r2SCAN+rVV10 gives the reaction La-O + H2 → La-H + H-O of one molecule with one La-O bond in amorphous phase of LaAlO3 (at one 2.4 Å bond picked for a low transition state, with the attacked La bonded to 7 O, and the leaving O to 1 Al and 2 La at angles of 102° and 125° to the bond) (remark: a learned potential made the glass; rough, as the saddle's unstable mode wasn't resolved) a change in zero-point energy from the isolated gas molecule and empty glass to the transition state of 0.14 eV.